At the ωB97M-V/SMD//B3LYP-D4 level, the H₃O⁺-assisted cleavage of the Si-Si bond in the silicon model cluster Si(SiH₃)₂F-SiH₃ by HF in water (extra explicit H2O: 3, etchant: 1 mol/L, preassociated, mechanism: associative) (remark: this method missed its lab check) shows a Gibbs energy of the reactant complex relative to the separated reactants (25 °C) of 33.4 kJ/mol, a Gibbs energy of the intermediate relative to the separated reactants (adduct, 25 °C) of 54.3 kJ/mol, a Gibbs energy of the second transition state relative to the separated reactants (Si-Si breaks and 3 H transfers, 25 °C) of 126.4 kJ/mol and a Gibbs energy of the product complex relative to the separated reactants (25 °C) of -80.2 kJ/mol.
According to RPBE on r2SCAN geometries, La at an Ta site in a-Ta₅₀C₂₅N₂₅ (arithmetic mean over sites) (remark: not checked against measurements; a learned potential made the glass) has a substitution energy (against bulk La and bulk Ta) of 2.16 eV.
According to DLPNO-CCSD(T)/CBS//B3LYP-D4 plus ωB97M-V/SMD solvation, Si-H bond oxidation of SiH₃-H by H₂O₂/HF in water (+3 explicit H2O, [preassociated etchant] = 1 M, one-step oxidation) (remark: this method missed its lab check) has a Gibbs energy barrier at 25 °C (largest rise from the reactants or any minimum reached first) of 142.1 kJ/mol and a log10 of the Eyring rate per bond in s⁻¹ (25 °C, 1 mol/L of preassociated etchant) of -12.1.
At the r2SCAN+rVV10 level, a freestanding (101)-oriented rutile GeO₂ (P42/mnm) film 6 cation layers thick ((2×1) surface cell, 2 × (O → NH) substitution per face per 46 Å²) (remark: not checked against measurements) shows a surface stress along the cell's 8.81 Å edge (positive if tensile) of -5.32 N/m, a surface stress perpendicular to the cell's 8.81 Å edge (positive if tensile) of -2.10 N/m and a magnitude of the shear surface stress along the cell's 8.81 Å edge of 0.02 N/m.
According to r2SCAN+rVV10, the reaction O-In(acac)2* + H2O → O-In(OH)(acac)* + Hacac (co-reactant's ligand exchange; following O-H* + In(acac)3 → O-In(acac)2* + Hacac; the grafted In is bonded to one O and one OH of the surface) on hydroxylated bixbyite In₂O₃(111), OH_br density = 3.4 nm⁻² (br = bridging) (surface supercell of 1.78 nm²) has a zero-point correction to the activation barrier (from the adsorbed state) of -0.05 eV, a zero-point correction to the transition-state energy (relative to the separated reactants) of 0.08 eV, a zero-point correction to the adsorption energy before reaction of 0.13 eV and a zero-point correction to the reaction energy (from the separated reactants to the separated products) of 0.08 eV.
At the LAK on r2SCAN geometries level, the F-43m GaAs host with titanium incorporated at 3.12% of the gallium lattice positions (6.9×10²⁰ cm⁻³) (neutral dopants in a periodic supercell, lattice constants fixed at the undoped r2SCAN values, -42m site symmetry, without SOC) (remark: not checked against measurements; another form is close in energy, and other methods may prefer it) shows a share of the conduction band edge on Ti of 0.1 % and a spin splitting of the conduction band edge (minority minus majority) of 0.002 eV.
At the harmonic transition-state theory on RPBE//rev-vdW-DF2 level, Mo(PF₃)₆* splitting into Mo(PF₃)₅* and PF₃* on the (112) facet of tetragonal MoSi₂, Si-terminated, with 2.4 Cl per nm² preadsorbed (A = 1.65 nm²) (remark: may be too fast, as any rise to the separated fragments isn't counted; the reactant is unbound in this method, so this means little) shows a log10 of the forward rate constant in s⁻¹ (200 °C) of -3.5, a log10 of the forward rate constant in s⁻¹ (300 °C) of -0.5 and a log10 of the forward rate constant in s⁻¹ (400 °C) of 1.6.
According to PBE0-D3(BJ)//ωB97X-D3(BJ), the homogeneous gas reaction in which AlH(C₂H₅)₂ and BH₃ swap ligands to yield AlH₂(C₂H₅) and BH₂CH₂CH₃ (remark: not checked against measurements) has a reaction enthalpy at 298 K of -23.6 kJ/mol.
According to r2SCAN+rVV10, a free-standing Hf₀.₅Zr₀.₅O₂ slab (parent phase: monoclinic P21/c, orientation: (110), cation layers: 8) (Hf planes alternating with Zr planes, HF coverage: 3 per 38 Å² cell on each face) (remark: not checked against measurements; sensitive to the arrangement of H) has a spacing between cation layers 7 and 8 (counted from the face with the higher vacuum level) of 1.575 Å.
At the r²SCAN level, a Zn atom (bonded to 4 O at 1.94 to 2.10 Å) in amorphous multicomponent oxide with In, Ga and Zn cations in a mole ratio of 2:3:1 (quenched, defect-free, sample ID 4) (remark: such values missed their lab check; a learned potential made the glass) shows a quadrupole coupling C_Q of ⁶⁷Zn of 21.3 MHz and a field-gradient asymmetry η of 0.39.
At the HSE06 on r2SCAN geometries level, an H atom (neighbours Ga at 1.60 Å (which has 3 O), Ga at 1.98 Å (4 O); nearest O at 2.62 and 2.64 Å) at an O vacancy holding two H (charge 0; as two H on metals; the missing O was bonded to 3 Ga; nearest metals Ga at 1.7 Å, Ga at 2.1 Å, Ga at 2.9 Å, Ga at 3.2 Å and Ga at 3.5 Å) in a-Ga₂O₃ (remark: such values missed their lab check, which had only other elements; a learned potential made the glass) shows a quadrupole coupling C_Q of ²H of 0.071 MHz and a field-gradient asymmetry η of 0.31.
At the harmonic transition-state theory on r2SCAN+rVV10//rev-vdW-DF2 level, SiCl₄* → SiCl₃* + Cl* on Co/Si-terminated CoSi(100) with 3.2 Me-amd per nm² (1.56 nm² cell, Me-amd: N,N'-dimethylacetamidinate) (remark: the same calculation in rev-vdW-DF2 missed its lab check on clean surfaces' barriers; the layer has a lower arrangement that the search missed; the barrier may be too low, as DFT didn't follow the whole path; a lower path may have been missed; any barrier to entering the layer is left out; the slab's lower magnetic state isn't used; may be too fast, as any rise to the separated fragments isn't counted) shows a log10 of the reaction probability per collision from the gas (300 °C, if the layer doesn't block it) of -3.4.
At the r²SCAN level, a •N≡Ga3 dangling bond with an added F, near the interface of Si₃N₄ on polar-face GaN (N-face GaN(0001̄)/Si₃N₄, interface no. 2, 1.0 Å on the GaN side) (remark: one site in one model; a lower structure may be missing; the passivant doesn't stay bonded at the defect; the defect moves or rebonds away from this site; its depth differs with its charge; the same calculation in HSE06 missed its lab check) shows a transition level above valence band of GaN (-1/-2) of 1.41 eV.
At the GGA-PBEsol level, the band of the N-H stretch of NH bonded to N and Ru (one mode per cell) at the reacting site after the step O-Ru(EtCp)* + N2H4 → O-Ru(NHNH2)* + EtCpH (earlier: Ru(EtCp)(dmpd) binds at O-H and loses dmpd as Hdmpd; dmpd = 2,4-dimethylpentadienyl) on Q³ α-cristobalite SiO₂(101) surface (4.9 SiOH nm⁻²) (simulation cell of 1.6 nm²) (remark: the product may have lower forms) shows a mean length of the stretching bonds of 1.033 Å.
At the r2SCAN molecular dynamics level, the recoil ejection of Hf from the surface of reconstructed bare m-HfO₂ (001), with O swapped for 2 F at 2.8 nm⁻² (kick along the outward normal to the Hf atom, which has 4 Hf-O and 2 Hf-F bonds to the surface and lies 1.21 Å below the highest atom, 1.06 nm² cell at 0 K, one trajectory after a recoil of 17.24 eV, the departing fragment being the kicked atoms with any ligands that hung on them, less any that have broken away) shows a rise of the departing fragment (at 145.09 fs) of 3.51 Å and a rise of the departing fragment (at 188.08 fs) of 4.02 Å.
At the r²SCAN level, a pair made of Sr incorporated on the La sublattice and Si incorporated on the La sublattice (Sr_La–Si_La) in A-lanthana (charge 0, C1 but nearly Cs symmetry, local vibrational mode: the 4th highest of 4) (remark: its lab check passed, but had no case like this) shows a harmonic wavenumber of 781 cm-1 and a harmonic wavenumber (³⁰Si in place of ²⁸Si at the defect's Si) of 774 cm-1.
According to r2SCAN on r2SCAN+rVV10 geometries, a surface O atom (bonded to 2 Zn, and to Cl of the adsorbate; 1.6 Å below the adsorbate-free surface's top heavy atom) beside reacted ClF3 (split into ClF2 (on O and Zn) and F (on Zn)) on fluorinated wurtzite ZnO(10-10), with 11.9 F per nm² (coverage 0.75 per nm²) (remark: the surface is metastable, as it has a lower form; other products may be lower) has a Bader charge of O (ground state) of -0.87 e.
According to LC-ωPBE-D3(BJ)/SMD//B3LYP-D4 with no outer waters, the equilibrium between [Pt(H₂O)₄]²⁺ + C₁₀H₁₂N₂O₈⁴⁻ and [Pt(C₁₀H₁₂N₂O₈)]²⁻ + 4 H₂O in water (ligand, in any protonation state: ethylenediaminetetraacetate) (remark: the same calculation in ωB97M-V/SMD missed its lab check; the method's mean absolute error on like measurements is 10.4 log units) has a log10 of the binding constant at 25 °C of 61.3.
According to r²SCAN, an O atom (bonded to 2 Ga and 1 Zn at 1.84 to 1.88 Å) in amorphous In-Ga-Zn oxide (In:Ga:Zn = 1:2:1) (defect-free, quenched sample 8) (remark: such values missed their lab check; a learned potential made the glass) has a quadrupole coupling C_Q of ¹⁷O of 5.99 MHz and a field-gradient asymmetry η of 0.30.
At the HSE level, V_Si near the interface of HfO₂/SiO₂ on Si(110) (0.8 Å into the Si from interface 1, the upper (110) face of Si against SiO2, at a site bonded to 1 O + 3 Si) (remark: one site in one model; one charge is only metastable; includes a wider rearrangement of the stack; this method missed its lab check) shows a transition level above valence band of Si (+2/0) of -0.20 eV, a transition level below conduction band of Si (+2/0) of 1.32 eV, a transition level above valence band of amorphous SiO2 (+2/0) of 3.34 eV, a transition level below conduction band of amorphous SiO2 (+2/0) of 4.13 eV, a transition level above valence band of amorphous HfO2 (+2/0) of 2.66 eV and a transition level below conduction band of amorphous HfO2 (+2/0) of 2.90 eV.
According to r2SCAN+rVV10, antipolar o-ZrO₂ (Pbca) with 6.25% La cation substitution compensated by 1.56% vacancies on the O sublattice (on a (001) polar-phase template at +1% epitaxial strain, in its own energetically favored orientation, one Zr₃₀La₂O₆₃ quasirandom configuration) (remark: not checked against measurements) has a shortest edge of the pseudocubic cell of 5.028 Å, a middle edge of the pseudocubic cell of 5.137 Å and a longest edge of the pseudocubic cell of 5.353 Å.
According to rev-vdW-DF2, the reaction Ru(CO)4* → Ru(CO)3* + CO* on Ru/Si-terminated CsCl-type RuSi(110) precovered with 4.1 I per nm² (A = 0.97 nm²) (remark: this method missed its lab check on clean surfaces' barriers; the saddle has no imaginary mode on a rigid slab; the saddle is mainly another motion than the bond's breaking; the clean surface's value is doubtful) has an energy of the transition state less that on the clean surface, both relative to the gas of 1.11 eV.
At the r2SCAN ΔSCF level, an O atom (neighbours Ga at 1.79 Å (which has 4 O), Zn at 1.94 Å (4 O), In at 2.23 Å (4 O); 3.48 Å from the defect) at an O vacancy holding one H (charge -1; as H on metal; the missing O was bonded to 2 In, 1 Ga and 1 Zn; nearest metals Ga at 1.8 Å, In at 2.1 Å, In at 2.2 Å, Zn at 2.2 Å and In at 3.5 Å) in amorphous multicomponent oxide with In, Ga and Zn cations in a mole ratio of 5:1:3 (remark: not checked against measurements; a learned potential made the glass; it may ionize in a larger cell; metals trap two of the electrons, and in HSE06 such forms are almost never as stable as charge +1; without the cell's charged background, about 0.2 eV higher per unit of positive charge) shows a core-level O 1s binding-energy shift (relative to its element's mean in the defect-free film) of -0.33 eV.
According to r2SCAN molecular dynamics, the recoil ejection of SiF from the surface of initially bare β-Si3N4(10-10), then modified (added HF: 0.8 per nm²) (1.32 nm² cell, 0 K, one simulation of a 15.37 eV kick along the outward normal to the whole SiF unit, which is anchored by 3 Si-N bonds and whose Si sits 1.58 Å below the top atom) has a force pulling the SiF back (at 96.31 fs) of 0.28 eV/Å.
At the r2SCAN+rVV10//rev-vdW-DF2 level, the reaction Ru(Me-amd)2(CO)2* → Ru(CH3NC(CH3)NCH2)(Me-amd)(CO)2* + H* on Al-terminated RuAl(100) precovered with 1.9 CH3CH(CH2)CH3 per nm² (1.61 nm² cell, Me-amd: N,N'-dimethylacetamidinate) (remark: the same calculation in rev-vdW-DF2 missed its lab check on clean surfaces' barriers; it binds differently on the clean surface) shows an energy of the transition state less that on the clean surface, both relative to the gas of -0.82 eV.
According to PBEsol on HSE06 geometries, Ag incorporated on the Si sublattice (Ag_Si) in 4H-silicon carbide (4H polytype, charge +1, spin 1, on the hexagonal site of Si, about C1 symmetry, nucleus: Ag with 4 C at 2.12 to 2.15 Å, part of the defect, 2.14 Å from the atom with the most spin) (remark: transition-metal guests' couplings missed their lab check; the orbital term is left out, and may be large) has an axial ¹⁰⁷Ag hyperfine coupling b (A∥ = a + 2b) of 8.33 MHz.
According to HSE06 + transition-state theory with a kT/h prefactor, a regular germanium-germanium bond near the interface of GeO₂ with (001) germanium (structural model 2) (0.0 Å into the Ge from interface 1, total charge 0, reaction: Ge-Ge + HF → Ge-F + H-Ge) (remark: one path at one site in one model; may include a change elsewhere in the stack; not checked against measurements) has a log10 of the zero-point-corrected forward rate per second (at 125 °C) of -9.5 and a log10 of the zero-point-corrected forward rate per second (at 400 °C) of -0.1.
According to harmonic transition-state theory on rev-vdW-DF2, the reaction Al(CH3)2F* → Al(CH3)F* + CH3* on Pt(111) (remark: this method missed its lab check on barriers; a bond is so stretched that an adsorbate may be little more than its pieces; further bonds break past the saddle) has a log10 of the forward rate constant in s⁻¹ (200 °C) of 11.9, a log10 of the forward rate constant in s⁻¹ (300 °C) of 12.0, a log10 of the forward rate constant in s⁻¹ (400 °C) of 12.1 and a log10 of the backward rate constant in s⁻¹ (300 °C, per site at unit coverages) of 7.2.
At the ωB97M-V//ωB97X-D3(BJ) level, the encounter complex in the gas-phase protolytic reaction of WCl₅ with PH₃ yielding W(PH₂)Cl₄ and HCl (spin doublet) (remark: not checked against measurements; strong spin-orbit coupling is left out) shows an enthalpy at 298 K relative to the separated reactants of -67.3 kJ/mol.
According to DD-PBE0 on r2SCAN geometries, Rh interstitial in a-HfAl₂O₅ (defect charge -1, EF at mid-gap, mean over cells (lowest-energy site in each)) (remark: not checked against measurements; a learned potential made the glass; the glass settled further in some cells) has a solution energy (against a free Rh atom) of -0.64 eV.
According to optB86b-vdW on r2SCAN geometries, vacancy-mediated migration of Rh in cobalt disilicide (CoSi₂) (#225) (initial configuration Rh on Si site plus V(Si), ground-state pair has Rh shifted to the Co site) (remark: not checked against measurements; the host rearranges differently round the pair and the lone vacancy) has a solute-vacancy binding energy (positive if they attract) of 0.58 eV.
At the LAK with a full core hole on r2SCAN geometries level, an O atom (neighbours Ga at 1.83 Å (which has 4 O), Zn at 1.92 Å (4 O), In at 2.07 Å (5 O)) in amorphous multicomponent oxide with In, Ga and Zn cations in a mole ratio of 2:2:1 (pristine, quenched model 7, 1 eV broadening, energies calibrated against the measured ZnO peak) (remark: not checked against measurements; a learned potential made the glass) shows a peak cross-section of the O K-edge absorption (1st of 2 peaks) of 0.99 Mb and a peak cross-section of the O K-edge absorption (2nd of 2 peaks) of 0.47 Mb.